FeCo2Zn (Fm-3m) by r²SCAN → mass per unit volume 8.71 g/cm3, cohesive energy Ec 3.95 eV/atom, total density of states (TDOS) at EF 0.90 per eV per atom
Sr2Cu9Ga8 (R-3m) by r²SCAN → E_form -0.2 eV/atom
Li7ZrN2 (P-3m1) by r²SCAN → cell volume per atom 16 Å^3/atom
CuVBr4 (P-1) by r2SCAN+U+rVV10 → magnetization M 0.3 Bohr magnetons per atom
Na3NiF6 (P21/m) by r2SCAN+U → mass per unit volume 3.35 g/cm3
Ni2(PO4)F (P-1) by r2SCAN+U → mass per unit volume 4.09 g/cm3, decomposition energy (negative if stable) 96 meV per atom
PbTa2O5F2 (Fmm2) by r2SCAN+rVV10 → mass per unit volume 9.03 g/cm3, decomposition energy (negative if stable) 80 meV per atom, cohesive energy Ec 6.48 eV/atom
ThXeO4F4 (F-43m) by r2SCAN+rVV10 → E_form -1.3 eV/atom